First-principles data

r2SCAN+rVV10 run on parallel bilayer of GaSe-type InS with its upper layer shifted 5/12 of the cell's long diagonal from AbbA AbbA stacking, sites lettered from the bottom, anions in capitals, AbbA BccB is at 1/3 (remark: not checked against measurements) finished: stacking energy relative to AbbA BccB = 10.98 meV per unit cell, interlayer distance between facing atomic planes = 3.087 Å, electrostatic potential of the top vacuum region relative to the bottom one = 11.8 mV